Computed values

Crystal & Space group & Case & Functional & Remark & Result \\
\hline
AgPtMo$_{2}$ & Pmm2, no. 25 & -3.6% uniaxial strain along [010], other dimensions held & PET-OMat-S (machine-learned potential) & - & strain energy 27.14 meV atom⁻¹; stress along the uniaxial loading direction (positive for tension) -16.07 GPa \\
TaHfSi & Pnma, no. 62 & on the lattice of HfMoSi & AM05 & - & density of electronic states g(E) within roughly 0.4 eV on either side of the Fermi level 0.489 states/eV per atom \\
YGdH$_{2}$O$_{4}$ & Pm, no. 6 & - & MACE-MPA-0 (machine-learned potential) & - & enthalpy of formation -2.8 eV atom⁻¹ \\
HfBaCs$_{2}$S$_{4}$ & P$\bar{3}$m1, no. 164 & - & PBEsol & doubtful: it includes the strain energy of another functional's geometry & enthalpy of formation -1.3 eV atom⁻¹ \\
TiCsBr$_{3}$ & P6$_{3}$/mmc, no. 194 & +1% uniaxial strain along [1-100] & revPBE & - & density of electronic states g(E) within roughly 0.2 eV on either side of the Fermi level 0.777 states/eV per atom; spin polarization P close to the Fermi level 80.78 %; largest atomic spin magnetic moment 1.395 Bohr magnetons \\
ordered CoGe$_{0.25}$Si$_{0.75}$ & Pmc2$_{1}$, no. 26 & - & GFN1-xTB (tight binding) & doubtful: it relaxed to a cell whose proportions differ from the given one's by over 8% & volume 13 Å³ per atom \\
ordered Cd$_{0.5}$Hg$_{0.5}$S & P$\bar{4}$m2, no. 115 & - & PBE & - & computed electronic band gap 0.2 eV \\
CoMnSc & Amm2, no. 38 & -1% biaxial strain in the (100) plane & PBE & doubtful & volume 14 Å³ per atom \\